We ran hybrid DFT (HSE06) on Be2Si2C3 [R3m, #160] and found that its calculated least direct gap is 4.57 eV, its density is 2.91 g/cm³ and its energy above competing phases is 137 meV/atom.